First-principles data

- Cs3RbI4 (Cmmm): GGA-PBEsol K0 10 GPa
- NbWAu2 (Pmmm), using the NbWIr2 cell parameters: PBEsol+DMFT long-time d-shell moment in the paramagnet (maximum over sites) 0.146 μ_B, largest instantaneous d-shell magnetic moment 1.728 μ_B, quasiparticle mass enhancement 1.048
- Li2Na2ZrS3Se (P1): r²SCAN volume 26.3 Å3/atom
- cubic perovskite SrFeO3 (Pm-3m), +3% biaxial strain in the (110) plane, other dimensions held: rVV10 density of states within about 0.2 eV of the Fermi energy 0.254 states/eV per atom, spin polarization near the Fermi level -26.82 %, highest spin moment of any atom 2.880 μ_B, strain energy Es 22.04 meV atom⁻¹, average in-plane stress (tensile positive) 9.926 GPa [experiment: unstrained SrFeO3 (cubic perovskite, Pm-3m): ordered moment 2.7 μB (for Fe, spiral order, near-stoichiometric oxygen)]
- Ta6MoRh (Cmmm), using the V6MoRh cell parameters: HSE calculated energy gap 0.00 eV
- Na2CdHfSe2Te2 (Fmm2): GGA-PBEsol lowest zone-centre optic mode frequency (negative when imaginary) 30.89 cm⁻¹
- Zn4TaNbN6 (Cm): GGA-PBEsol static relative permittivity 13.6
- NaCuC2 (P4/mmm), +1% uniaxial strain along [100]: r²SCAN (remark: doubtful) orientationally averaged electronic relative permittivity εr,∞ 4.519, static refractive index n(0) averaged over directions 2.126